Simulation summary

Q: What does DFT (r2SCAN) give for Zn₃BN₃ (P6₃/mmc)?
A: The hydrogenic donor binding energy is 30.5 meV, the hydrogenic donor radius is 21.5 Å and the static relative permittivity ε_r screening a point charge is 10.8.

Task: estimate the G0W0 with spin-orbit coupling result for Rb4InHfZr2SbO12 (P3m1).
Answer: calculated energy band gap 5.3 eV